Simulation summary

r2SCAN+rVV10 predicts that the etch step *MoBr + *Br → MoBr2(g) (the Mo is an adatom, and takes Br from the terrace) on Mo(110) + 3.6 Br nm⁻² (terrace) (surface area of 1.12 nm² per cell) has a Mo-Br separation at the saddle point (bond formed in the reaction) of 3.18 Å, a Mo–Br separation at the saddle point (shortest of 3 bonds broken in the reaction) of 2.62 Å, a Mo–Br separation at the saddle point (longest of 3 bonds broken in the reaction) of 3.56 Å and a lower bound on the imaginary frequency of the first-order saddle point of 78 1/cm.